The C-N pair (C(O)–N(O)) in m-hafnium dioxide (charge +2, at a 3-fold site of O, C1 symmetry, atom: the defect's N, with 1 C and 3 Hf as neighbours) was studied in r2SCAN meta-GGA, where its single-atom spring constant k_max along the stiffest direction with all other atoms clamped equals 71.6 eV/Å², its on-site IFC (intermediate axis, other atoms fixed) equals 9.06 eV/Å² and its on-site IFC (softest axis, other atoms fixed) equals 7.25 eV/Å².
Within r2SCAN meta-GGA, the vacancy-H pair (V(O)–H(i)) in low quartz (silicon(IV) oxide) (charge +1, C1 symmetry, atom: the defect's H, with 1 Si as neighbours) (remark: further local modes may be missing) is found to have a single-atom spring constant k_max along the stiffest direction with all other atoms clamped of 19.2 eV/Å², an on-site IFC (intermediate axis, other atoms fixed) of 2.67 eV/Å², an on-site IFC (softest axis, other atoms fixed) of 2.53 eV/Å² and a ΔZPE (H − D, harmonic approximation) of 70 meV.
Within r2SCAN meta-GGA, the Au-F pair (Au(Si)–F(i)) in elemental silicon (charge +2, Cs but nearly C3v symmetry, atom: the defect's F, with 1 Si as neighbours) is found to have a single-atom spring constant k_max along the stiffest direction with all other atoms clamped of 28.9 eV/Å², an on-site IFC (intermediate axis, other atoms fixed) of 0.96 eV/Å² and an on-site IFC (softest axis, other atoms fixed) of 0.93 eV/Å².
The C-H pair (C(i)–H(i)) in 4H-carborundum [P63mc] (4H polytype, charge +1, Cs symmetry, atom: the defect's C, with 1 H, 1 C and 2 Si as neighbours) was studied in r2SCAN meta-GGA, where its single-atom spring constant k_max along the stiffest direction with all other atoms clamped equals 59.8 eV/Å², its on-site IFC (intermediate axis, other atoms fixed) equals 37.7 eV/Å² and its on-site IFC (softest axis, other atoms fixed) equals 24.7 eV/Å².